DFT results

1. bare Mo(110), full inhibitor layer of isopropanol (bound by iPrOH → C3H7O* + ½ H2), 1.54 nm² cell, 3.9 molecules per nm²: r2SCAN+rVV10 (remark: this method missed its lab check on layers' densities and losses; the full layer's count is a toss-up) mean ΔEr per molecule -1.92 eV, adsorption reaction energy of the weakest-bound molecule in the layer (negative = exothermic) -1.63 eV
2. clean W(110), full inhibitor layer of butylphosphonic acid (bound by BuPO3H2 → PC4H10O3* + ½ H2), surface cell area 1.48 nm², 5.4 molecules nm⁻²: optB88-vdW//r2SCAN+rVV10 (remark: r2SCAN+rVV10 missed its lab check on layers' densities and losses; its electronic state is in doubt) mean ΔEr per molecule -2.92 eV, adsorption reaction energy of the weakest-bound molecule in the layer (negative = exothermic) -2.59 eV
3. bare TiN(100), full inhibitor layer of 1,3-dimethylimidazol-2-ylidene (bound by IMe → C5H7N2* + ½ H2), 1.78 nm² cell, 3.4 molecules per nm²: rev-vdW-DF2//r2SCAN+rVV10 (remark: r2SCAN+rVV10 missed its lab check on layers' densities and losses) mean ΔEr per molecule -1.30 eV, adsorption reaction energy of the weakest-bound molecule in the layer (negative = exothermic) -1.16 eV
4. amorphous Al2O3 with 7.2×10¹⁴ OH/cm², full inhibitor layer of benzotriazole (bound by benzotriazole + OH* → C6H4N3* + H2O), surface cell area 1.11 nm², 3.6 molecules nm⁻²: HSE06-D3(BJ)//r2SCAN+rVV10 (remark: r2SCAN+rVV10 missed its lab check on layers' densities and losses; one patch of a glass that a learned potential made; the slab has a lower form) mean ΔEr per molecule -0.59 eV, adsorption reaction energy of the weakest-bound molecule in the layer (negative = exothermic) -0.26 eV
5. bare Cu(100), full inhibitor layer of aniline (bound by aniline → C6H6N* + ½ H2), 1.01 nm² cell, 3.9 molecules per nm²: optB88-vdW//r2SCAN+rVV10 (remark: r2SCAN+rVV10 missed its lab check on layers' densities and losses) mean ΔEr per molecule -0.66 eV, adsorption reaction energy of the weakest-bound molecule in the layer (negative = exothermic) -0.87 eV
6. clean Ru(0001), full inhibitor layer of 1-hexene (bound by BuCHCH2 → C6H11* + ½ H2), surface cell area 1.57 nm², 4.4 molecules nm⁻²: RPBE//r2SCAN+rVV10 (remark: r2SCAN+rVV10 missed its lab check on layers' densities and losses; the full layer's count is a toss-up) mean ΔEr per molecule 0.13 eV, adsorption reaction energy of the weakest-bound molecule in the layer (negative = exothermic) 0.69 eV
7. methylated a-SiO2 slab modeling SiOCH, bearing 2.8 Si-CH3 groups and 1.4 OH groups per nm², full inhibitor layer of FC6H4NH2 (bound by FC6H4NH2 → C6H5NF* + H*, opening a bond of the surface), surface cell area 1.45 nm², 3.4 molecules nm⁻²: rev-vdW-DF2//r2SCAN+rVV10 (remark: r2SCAN+rVV10 missed its lab check on layers' densities and losses; one patch of a glass that a learned potential made; the slab may have a lower form; this layer may not form) mean ΔEr per molecule -0.47 eV, adsorption reaction energy of the weakest-bound molecule in the layer (negative = exothermic) -0.29 eV
8. amorphous HfO2 with 6.7×10¹⁴ OH/cm², full inhibitor layer of imidazole (bound by imidazole + OH* → C3H3N2* + H2O), surface cell area 1.19 nm², 3.3 molecules nm⁻²: r2SCAN+rVV10 (remark: this method missed its lab check on layers' densities and losses; one patch of a glass that a learned potential made; the full layer is unfavourable at 200 °C and 100 Pa) mean ΔEr per molecule 0.24 eV, adsorption reaction energy of the weakest-bound molecule in the layer (negative = exothermic) 0.49 eV
9. NH2/NH-terminated amorphous Si3N4 (4.3 NH2/nm², 4.3 NH/nm²), full inhibitor layer of butanoic acid (bound by nPrCOOH + NH2* → C4H7O2* + NH3), surface cell area 1.16 nm², 4.3 molecules nm⁻²: HSE06-D3(BJ)//r2SCAN+rVV10 (remark: r2SCAN+rVV10 missed its lab check on layers' densities and losses; one patch of a glass that a learned potential made; the slab has a lower form) mean ΔEr per molecule -0.63 eV, adsorption reaction energy of the weakest-bound molecule in the layer (negative = exothermic) -0.46 eV
10. amorphous InGaZnO4 with 6.9×10¹⁴ OH/cm², full inhibitor layer of aniline (bound by aniline + OH* → C6H6N* + H2O), surface cell area 1.16 nm², 4.3 molecules nm⁻²: optB88-vdW//r2SCAN+rVV10 (remark: r2SCAN+rVV10 missed its lab check on layers' densities and losses; one patch of a glass that a learned potential made; sensitive to the site; the slab has a lower form) mean ΔEr per molecule -0.17 eV, adsorption reaction energy of the weakest-bound molecule in the layer (negative = exothermic) 0.00 eV
11. Si(100) (2×1) reconstructed surface with every dimer atom capped by one Cl, full inhibitor layer of butanethiol (bound by BuSH + Cl* → C4H9S* + HCl), surface cell area 1.18 nm², 6.8 molecules nm⁻²: HSE06-D3(BJ)//r2SCAN+rVV10 (remark: r2SCAN+rVV10 missed its lab check on layers' densities and losses; the full layer is unfavourable at 200 °C and 100 Pa; this layer may not form) mean ΔEr per molecule 0.10 eV, adsorption reaction energy of the weakest-bound molecule in the layer (negative = exothermic) 0.10 eV
12. amorphous WO3 with 4.1 OH per nm² (a model of tungsten's native oxide), full inhibitor layer of 3-hexyne (bound by hexyne + H* → C6H11*), 1.46 nm² cell, 2.7 molecules per nm²: rev-vdW-DF2//r2SCAN+rVV10 (remark: r2SCAN+rVV10 missed its lab check on layers' densities and losses; one patch of a glass that a learned potential made) mean ΔEr per molecule -1.59 eV, adsorption reaction energy of the weakest-bound molecule in the layer (negative = exothermic) -1.27 eV